When an O atom (neighbours In at 2.11 Å (which has 5 O), In at 2.13 Å (6 O), In at 2.30 Å (5 O), In at 2.38 Å (6 O); 1.7 Å from the defect) at an O vacancy (charge +2; the missing O was bonded to 3 In; nearest metals In at 2.0 Å, In at 2.3 Å, In at 2.7 Å, In at 3.2 Å and In at 3.3 Å) in indium zinc oxide (amorphous, 5 In per 1 Zn) is calculated with r²SCAN with a full core hole (remark: such values missed their lab check; a learned potential made the glass), the E_onset(with defect) − E_onset(without defect) for the same atom's O K-edge absorption is 0.03 eV and the change in oxygen K-edge X-ray absorption centroid energy from that of the same atom without the defect is -0.77 eV. We ran r²SCAN with half a core hole on an O atom (neighbours In at 2.05 Å (which has 4 O), In at 2.09 Å (5 O), In at 2.10 Å (6 O); 2.91 Å from the defect) at an O vacancy (charge 0; the missing O was bonded to 4 In; nearest metals In at 1.9 Å, In at 2.1 Å, In at 2.3 Å, In at 2.8 Å and In at 3.9 Å) in am-In2O3 (remark: such values missed their lab check; a learned potential made the glass; the structure isn't a minimum in HSE06; it may ionize in a larger cell) and found that its E_onset(with defect) − E_onset(without defect) for the same atom's O K-edge absorption is -0.60 eV and its change in oxygen K-edge X-ray absorption centroid energy from that of the same atom without the defect is -0.23 eV.